Simulation summary

a polar o-phase (Pca21) HfO2 (001) film with 2 layers of metal ions and vacuum on both sides (polar c axis, in-plane lattice parameters relaxed, as-cut surface areas, clean surfaces, faces labeled by the as-cut polarization) was studied in r2SCAN on r2SCAN+rVV10 geometries (remark: not checked against measurements), where its bulk energy of the parent phase with respect to monoclinic P21/c bulk equals 61.7 meV per cation.